Task: estimate the RPBE-D3//r2SCAN+rVV10 result for CF₂ adsorbed on a clean amorphous InGaZnO₄ surface (coverage 0.86 × 10¹⁴ cm⁻², molecular state) (remark: not checked against measurements; one small patch, and a learned potential made the glass; at best metastable, as a reacted form is lower in r2SCAN+rVV10; a bond of the surface opens).
Answer: adsorption energy (negative if bound) -2.54 eV

Q: What does r2SCAN+rVV10 give for the reaction SiH2Cl* → SiH* + HCl(g) (elimination from an adsorbed fragment; the group's Cl leaves with one of its own H atoms) at two bonded surface atoms (Si-SiH2Cl and Si-H) on Si(110) surface with all other surface sites capped by H (1.25 nm² slab cell) (remark: not checked against measurements)?
A: The activation barrier is 2.75 eV, the reverse barrier (from the adsorbed products) is 0.02 eV and the overall barrier (largest rise from any state to a later one, desorption included) is 3.03 eV.

Task: estimate the r2SCAN result for Si on Ga's site next to a vacancy of As in zinc-blende GaAs (F-43m) (charge 0) (remark: the vacancy's electrons may be shared out unevenly).
Answer: Bader charge of Ga (mean over 3 atoms 4.2 Å from the defect's centre) 0.66 e, Bader charge of As (one atom 5.0 Å from the defect's centre) -0.66 e, Bader charge of Ga (one atom 5.1 Å from the defect's centre) 0.65 e and Bader charge of Ga (one atom 5.8 Å from the defect's centre) 0.65 e

Q: What does HSE06 on r2SCAN+rVV10 geometries give for perovskite SrTiO3 ((111) film at 0% biaxial strain, space group R3c) (remark: not checked against measurements; its symmetry isn't settled)?
A: The theoretical band gap is 3.51 eV.

Q: What does PBE0-D3(BJ) give for the gas-phase reaction NiMe2(tmeda) → NiMe2 + tmeda (tmeda: tetramethylethylenediamine)?
A: The Ni-N distance to the leaving ligand in the reactant is 2.069 Å, the total Wiberg-Mayer bond order to the leaving ligand is 0.41, the Bader charge on the leaving ligand in the reactant is 0.18 e and the electronic dissociation energy to unrelaxed fragments is 294 kJ/mol.

Q: What does rev-vdW-DF2 give for the reaction CO* → C* + O* on Ni-terminated δ-Ni2Si(100) (axes b < a < c) (remark: not checked against measurements)?
A: The reaction energy (each species adsorbed separately) is 1.30 eV.

Task: estimate the transition-state theory on r2SCAN+rVV10 result for the reaction O-H* + SnCl4 → O-SnCl3* + HCl on a-Al₂O₃ slab with 7.2 surface OH per nm² (1.11 nm² supercell, gas pressure 10 Pa) (remark: this method missed its lab check on sticking probabilities; one patch of a glass that a learned potential made; other bonds change too; the products lie above the transition state; the slab has a lower form).
Answer: Arrhenius activation energy of the reaction from the adsorbed state (250 °C) 0.47 eV, log10 of the prefactor of the reaction from the adsorbed state in s⁻¹ (250 °C) 11.5, log10 of the rate constant of the reaction from the adsorbed state in s⁻¹ (250 °C) 7.0 and log10 of the reaction probability per collision (250 °C) 0.0

Task: estimate the transition-state theory on rev-vdW-DF2//r2SCAN+rVV10 result for the reaction C2H5O* + H* → EtOH at a full inhibitor layer of ethanol (bound by EtOH + OH* → C2H5O* + H2O; 3.4 per nm²) on amorphous WO₃ with an OH density of 4.1 nm⁻², as a model of native W oxide (lateral cell area: 1.46 nm²) (remark: r2SCAN+rVV10 missed its lab check on layers' densities and losses; may be too low, as electrons probably enter the slab's coarsely sampled conduction band; one patch of a glass that a learned potential made).
Answer: Arrhenius activation energy of the forward reaction (250 °C) 0.12 eV, log10 of the rate constant of the forward reaction in s⁻¹ (250 °C) 11.7, Arrhenius activation energy of desorption of the gaseous product (250 °C) 1.67 eV and log10 of the rate constant of desorption of the gaseous product in s⁻¹ (250 °C) 2.4

Q: What does rev-vdW-DF2 give for BNB adsorbed on Ir(111)?
A: The net Bader charge on the adsorbate is 0.20 e, the work function change on adsorption (one adsorbate per 1.03 nm²) is 0.03 eV and the highest harmonic wavenumber of the adsorbate is 1147 cm-1.

Q: What does HSE06 (partly with r2SCAN force constants) + T-matrix and Boltzmann transport give for a vanadium substitutional in cubic diamond (C) (V relaxes away from the ideal site, net defect charge +1, phonon scattering by carriers not included) (remark: the same calculation in r2SCAN missed its lab check on dopants that give free carriers; rough, as it's largely extrapolated to long waves; from a small supercell, whose images affect the defect strongly)?
A: The lattice thermal conductivity at 300 K (1e21 defects/cm³) is 219 W/(m K).

Q: What does HSE06+rVV10 on r2SCAN+rVV10 geometries give for Fe single atom on a free-standing 1H-MoSe₂ monolayer with a single O-for-Se substitution in the top Se layer (remark: not checked against measurements; assumes that the spin changes freely)?
A: The barrier to pass through the sheet from where it lands (from above) is 1.58 eV and the barrier to pass through the sheet from where it lands (from below) is 1.00 eV.

Task: estimate the r2SCAN-D4//ωB97X-D3(BJ) result for the gas-phase dissociative ionization e⁻ + ZrCpF2 → ZrCpF⁺ + F + 2 e⁻ (remark: not checked against measurements).
Answer: thermochemical threshold energy at 0 K 12.85 eV

Task: estimate the r2SCAN+rVV10 result for a free-standing (100) film of 8 cation layers cut from polar orthorhombic (Pca21) ZrO2 (polar axis c, bare) (remark: not checked against measurements).
Answer: surface stress along the cell's 5.06 Å edge (positive if tensile) 0.89 N/m, surface stress perpendicular to the cell's 5.06 Å edge (positive if tensile) 0.83 N/m and magnitude of the shear surface stress along the cell's 5.06 Å edge 5.46 N/m

Q: What does r2SCAN ΔSCF on r2SCAN+rVV10 geometries give for an Al atom (bonded to 3 C, and to O of the surface) of intact adsorbed AlEt3 on monoclinic HfO₂(1̄11) hydroxylated to 2.3 bridged and 2.3 terminal OH groups/nm² (at a coverage of 0.76/nm²) (remark: its lab check passed, but had no case like this; its calibration, in a metal, may not carry over; a bond of the surface opens)?
A: The core-level Al 2p3/2 binding energy (from the vacuum level of the adsorbate-free surface, calibrated to one measured line) is 77.33 eV.

Task: estimate the non-spin-polarized r2SCAN+rVV10//rev-vdW-DF2 in VASP result for Hf(NH₃)Cl₂* → HfCl₂* + NH₃* on HfN(100) (remark: the same calculation in rev-vdW-DF2 missed its lab check; these minima needn't be the lowest).
Answer: forward barrier from the local minimum just before the transition state 0.918 eV and reverse barrier from the local minimum just after the transition state 0.439 eV

Q: What does DD-RSH-CAM give for Ir at the Si position in alpha-quartz SiO₂ (remark: spin-orbit coupling matters here, and is left out; less sure for a partly filled d or f shell; the carriers may be the host's own; a charge may not be stable; the host's gap may be too wide)?
A: The transition level above valence band (+2/+1) is 1.42 eV and the transition level below conduction band (+2/+1) is 9.50 eV.